Calculated properties

According to EAM (force field), TaPt2 [Pnma] (remark: doubtful: it relaxed to a cell whose proportions differ from the given one's by over 8%; without LO-TO splitting) has an ω_max(Γ) of 154 cm-1.
According to DFT-PBEsol, neutral v(Mg) (next to 4 Gd and 4 Mg) in Mg3Gd [Fm-3m] (32-site supercell) (remark: not the ground state; doubtful) has a net spin magnetic moment per cell of 57.87 μ_B.
According to hybrid DFT (HSE06), the (001) surface of IrNi2 [I4/mmm] (slab thickness = 5.1 Å) has a WF of 4.85 eV.
According to DFT (r2SCAN), BaRh2Zn [R-3m] has a DOS within ~0.4 eV of E_F of 0.676 states/eV per atom.
At the hybrid DFT (HSE06) level, Bi(Hf) in Hf2Zr5NbN8 [P2/m] (1 in every 4 substituted) shows a DOS within ~0.4 eV of E_F of 0.244 states/eV per atom.
According to DFT (r2SCAN), neutral B(i) in Mn2Fe2Co [I4/mmm] (25-site supercell) (remark: doubtful) has a greatest distance moved by any host atom of 0.354 angstrom.
At the TM level, a (10-10) thin film of ScPtSn (~8 Å thick, outermost Pt replaced by Cu) shows a DOS within ~0.2 eV of E_F of 0.890 states/eV per atom.
According to DFT-PBEsol, Cs2IrOCl5 [Cmcm] has an a-axis length of 7.037 angstrom, a b of 16.41 angstrom and a lattice parameter c of 8.634 angstrom.
At the PET-OMat-S (machine-learned potential) level, Ca8ZnCd3Si4 [Pm-3m] shows a compression modulus of 38 GPa.
According to PET-OMAD-S (machine-learned potential), the (001) surface of Ba2Se3 [P-1] (6.5 Å film) has a surface energy of 0.27 J/m².
According to SevenNet-l3i5 (machine-learned potential), neutral v(Ir) in Fe7Ir [I4/mmm] (32-atom supercell, Ir-rich conditions) has a defect formation energy of 2.28 eV.
At the r²SCAN+rVV10 level, Mg2Nb16C9 [C2/m] (dopants close together) shows a DOS within ~0.4 eV of E_F of 0.484 states/eV per atom.